Calculated properties

wurtzite BeO (P6_3mc), vacancy-assisted diffusion of substitutional carbon on oxygen sites, path: the lowest for long-range travel within one plane, charge 0 by r²SCAN (remark: a rival form or path lies close; not checked against measurements) -> migration volume ΔV_m = ∂E_m/∂P 4.1 Å^3, slope of migration energy vs. tensile biaxial strain in the (001) plane -112 meV/%, smallest signed change in migration barrier per unit tensile strain over all orientations, uniaxial stress along [100] -66 meV/%, largest (most positive) strain coefficient of the migration energy among orientations, under uniaxial tension along [100] -11 meV/%
monoclinic ZrO2, interstitial indium (In_i) diffusion, path: the lowest for long-range travel within one plane, charge +3 by r²SCAN (remark: a rival form or path lies close; not checked against measurements) -> migration volume ΔV_m = ∂E_m/∂P 10.8 Å^3, slope of migration energy vs. tensile biaxial strain in the (001) plane -54 meV/%, dE_m/dε (uniaxial stress ∥ [100], tensile ε > 0) -56 meV/%
monoclinic indium gallium zinc oxide InGaZnO4 (P2/m), interstitial nitrogen (N_i) diffusion, with its cations ordered, path: the lowest for long-range travel along one line, charge +3 by r²SCAN (remark: a rival form or path lies close; not checked against measurements) -> migration volume ΔV_m = ∂E_m/∂P -3.2 Å^3, slope of migration energy vs. tensile biaxial strain in the (001) plane 84 meV/%, dE_m/dε (uniaxial stress ∥ [100], tensile ε > 0) 62 meV/%
4H-SiC (P63mc), Ag migration by the interstitial mechanism, path: the lowest for long-range travel within one plane, charge +1 by PBEsol (remark: a rival form or path lies close; not checked against measurements) -> migration volume ΔV_m = ∂E_m/∂P 1.6 Å^3, slope of migration energy vs. tensile biaxial strain in the (001) plane 61 meV/%, smallest signed change in migration barrier per unit tensile strain over all orientations, uniaxial stress along [100] 13 meV/%, largest (most positive) strain coefficient of the migration energy among orientations, under uniaxial tension along [100] 44 meV/%
W, interstitial hydrogen (H_i) diffusion, path: the lowest for long-range travel by PBEsol (remark: this method missed its lab check) -> migration volume ΔV_m = ∂E_m/∂P 0.1 Å^3, rate of change of the diffusion barrier with equibiaxial tensile strain in the (110) plane, lowest value over orientations -51 meV/%, rate of change of the diffusion barrier with equibiaxial tensile strain in the (110) plane, highest value over orientations 9 meV/%, smallest signed change in migration barrier per unit tensile strain over all orientations, uniaxial stress along [100] -34 meV/%, largest (most positive) strain coefficient of the migration energy among orientations, under uniaxial tension along [100] 15 meV/%
titanium nitride TiN, vacancy-assisted diffusion of substitutional indium on titanium sites, path: the lowest for long-range travel by r²SCAN (remark: a rival form or path lies close; not checked against measurements) -> migration volume ΔV_m = ∂E_m/∂P 6.8 Å^3, rate of change of the diffusion barrier with equibiaxial tensile strain in the (001) plane, lowest value over orientations -284 meV/%, rate of change of the diffusion barrier with equibiaxial tensile strain in the (001) plane, highest value over orientations -153 meV/%, smallest signed change in migration barrier per unit tensile strain over all orientations, uniaxial stress along [100] -116 meV/%, largest (most positive) strain coefficient of the migration energy among orientations, under uniaxial tension along [100] -9 meV/%
cubic diamond (C), interstitial silver (Ag_i) diffusion, path: the lowest for long-range travel, charge +1 by PBEsol (remark: the same calculation in r2SCAN missed its lab check) -> migration volume ΔV_m = ∂E_m/∂P 0.2 Å^3, slope of migration energy vs. tensile biaxial strain in the (001) plane -9 meV/%, smallest signed change in migration barrier per unit tensile strain over all orientations, uniaxial stress along [110] -343 meV/%, largest (most positive) strain coefficient of the migration energy among orientations, under uniaxial tension along [110] 338 meV/%
tetragonal HfSiO4 (I4_1/amd), interstitial indium (In_i) diffusion, path: the lowest for long-range travel along one line, charge +3 by HSE06 (remark: a rival form or path lies close; not checked against measurements) -> migration volume ΔV_m = ∂E_m/∂P -0.1 Å^3, slope of migration energy vs. tensile biaxial strain in the (001) plane -248 meV/%, dE_m/dε (uniaxial stress ∥ [100], tensile ε > 0) -118 meV/%
Au, vacancy-assisted diffusion of substitutional vanadium on gold sites, path: the lowest for long-range travel by PBEsol (remark: this method missed its lab check) -> migration volume ΔV_m = ∂E_m/∂P 3.3 Å^3, rate of change of the diffusion barrier with equibiaxial tensile strain in the (111) plane, lowest value over orientations -26 meV/%, rate of change of the diffusion barrier with equibiaxial tensile strain in the (111) plane, highest value over orientations -19 meV/%, smallest signed change in migration barrier per unit tensile strain over all orientations, uniaxial stress along [100] -60 meV/%, largest (most positive) strain coefficient of the migration energy among orientations, under uniaxial tension along [100] 26 meV/%
gallium nitride GaN, interstitial boron (B_i) diffusion, path: the lowest for long-range travel within one plane, charge +1 by r²SCAN (remark: a rival form or path lies close; not checked against measurements) -> migration volume ΔV_m = ∂E_m/∂P -4.9 Å^3, slope of migration energy vs. tensile biaxial strain in the (001) plane 273 meV/%, smallest signed change in migration barrier per unit tensile strain over all orientations, uniaxial stress along [100] 52 meV/%, largest (most positive) strain coefficient of the migration energy among orientations, under uniaxial tension along [100] 173 meV/%
magnesium oxide MgO, vacancy-assisted diffusion of substitutional aluminum on magnesium sites, path: the lowest for long-range travel, charge -1 by PBEsol (remark: a rival form or path lies close; not checked against measurements) -> migration volume ΔV_m = ∂E_m/∂P 6.3 Å^3, rate of change of the diffusion barrier with equibiaxial tensile strain in the (001) plane, lowest value over orientations -101 meV/%, rate of change of the diffusion barrier with equibiaxial tensile strain in the (001) plane, highest value over orientations -77 meV/%, smallest signed change in migration barrier per unit tensile strain over all orientations, uniaxial stress along [110] -102 meV/%, largest (most positive) strain coefficient of the migration energy among orientations, under uniaxial tension along [110] 7 meV/%
bixbyite In2O3 (Ia-3), K migration by the interstitial mechanism, path: the lowest for long-range travel, charge +1 by r²SCAN (remark: a rival form or path lies close; not checked against measurements) -> migration volume ΔV_m = ∂E_m/∂P 3.3 Å^3, rate of change of the diffusion barrier with equibiaxial tensile strain in the (001) plane, lowest value over orientations -117 meV/%, rate of change of the diffusion barrier with equibiaxial tensile strain in the (001) plane, highest value over orientations 22 meV/%, smallest signed change in migration barrier per unit tensile strain over all orientations, uniaxial stress along [110] -40 meV/%, largest (most positive) strain coefficient of the migration energy among orientations, under uniaxial tension along [110] 40 meV/%